PBE0-D3(BJ)//ωB97X-D3(BJ) run on addition channel of the gas-phase WOF4 + SiH2Cl2 reaction leading to W(SiH2ClO)ClF4 (remark: not checked against measurements) finished: ΔrH(298 K) = -32.3 kJ mol⁻¹